DFT results

ThBC in Cmcm by r²SCAN => net moment 0.0 μB/atom
GaIrCa in Pnma, no. 62 by GGA-PBE => net moment 0.0 μB/atom
TaNiTe5 in Cmcm by r2SCAN+rVV10 => net moment 0.0 μB/atom
orthorhombic CeSrO3 by r²SCAN => net moment 0.0 μB/atom